Formula	Symmetry	Functional	Result
TiGe<sub>2</sub>O<sub>6</sub>	C2/c, no. 15	DD-r²SCANH with spin-orbit coupling	difference between the lowest direct and fundamental band gaps (E<sub>dir</sub> − E<sub>g</sub>) in DD-r2SCANH 0.08 eV
Nb<sub>2</sub>AuAl<sub>3</sub>	P4/mmm, no. 123	DFT (r2SCAN)	B<sub>0</sub> 152 GPa
Mg<sub>3</sub>MnSe<sub>4</sub>	P-43m, no. 215	r²SCAN+rVV10	largest local moment 4.32 μ_B; spontaneous magnetization 0.00 T; E(lowest non-FM order) − E(FM) -4 meV per magnetic atom
ordered Hg<sub>0.2</sub>Cd<sub>0.8</sub>Te	R3m, no. 160	strained cells' levels (r²SCAN, without spin-orbit coupling)	deformation potential E<sub>def</sub> of the valence band 2.3 eV